r²SCAN run on (100)-oriented WIr2 surface [#62] finished: surface energy σ = 3.30 J/m^2
r²SCAN run on MoNiP8 [P-31c], (10-12) surface, no spin finished: surface energy σ = 1.02 J/m^2
r²SCAN run on (001)-oriented Zr2ON2 surface [#12] finished: surface energy σ = 1.48 J/m^2
r²SCAN run on (111)-oriented Fe2Al9 surface [#14] finished: surface energy σ = 1.31 J/m^2
r²SCAN run on (201)-oriented V4C3 surface [#65] finished: surface energy σ = 1.82 J/m^2
r²SCAN run on (100)-oriented PbCl2-type barium chloride surface finished: surface energy σ = 0.31 J/m^2
r²SCAN run on (11-22)-oriented Y5Ir3 surface [#193] finished: surface energy σ = 1.07 J/m^2
r²SCAN+rVV10 run on (101)-oriented alpha-tetraarsenic tetrasulfide surface finished: surface energy σ = 0.19 J/m^2
r²SCAN run on (100)-oriented RuIn3 surface [#136] finished: surface energy σ = 1.25 J/m^2
r²SCAN run on (116)-oriented Mn5Ga2Si surface [#139] finished: surface energy σ = 1.62 J/m^2
r²SCAN run on (12-32)-oriented rhombohedral barium titanate surface [#160] finished: surface energy σ = 1.06 J/m^2
r²SCAN run on (-111)-oriented Li3MnNb4O12 surface [#1] finished: surface energy σ = 1.08 J/m^2
r²SCAN run on orthorhombic LaScO3 [Pnma], (121) surface finished: surface energy σ = 1.25 J/m^2
r²SCAN run on ZrMo3B2C2 [Amm2], (113) surface finished: surface energy σ = 2.50 J/m^2
r²SCAN run on (332)-oriented Ta4NiGa surface [#124], no spin finished: surface energy σ = 2.79 J/m^2
r²SCAN run on Tb3Rh7Si4 [C2/m], (20-3) surface finished: surface energy σ = 1.81 J/m^2
GGA-PBEsol run on (023)-oriented Fe13Ge2 surface [#2] finished: surface energy σ = 2.50 J/m^2
r²SCAN run on (42-3)-oriented V8MoCr2 surface [#12] finished: surface energy σ = 2.80 J/m^2
r²SCAN+rVV10 run on (121)-oriented NaAu4F5 surface [#87] (remark: perhaps lowered by a distortion) finished: surface energy σ = 0.36 J/m^2
r²SCAN run on (31-1)-oriented La6FeTl2 surface [#12], no spin (remark: perhaps lowered by a distortion) finished: surface energy σ = 0.73 J/m^2
r²SCAN run on (310)-oriented Ti3SbN surface [#221] finished: surface energy σ = 1.43 J/m^2
r²SCAN+rVV10 run on (110)-oriented TeSe surface [#1] finished: surface energy σ = 0.24 J/m^2
r²SCAN run on (010)-oriented Na3AlAs2 surface [#72] finished: surface energy σ = 0.34 J/m^2
r²SCAN+rVV10 run on (001)-oriented Li4Sr3P4 surface [#71] finished: surface energy σ = 0.95 J/m^2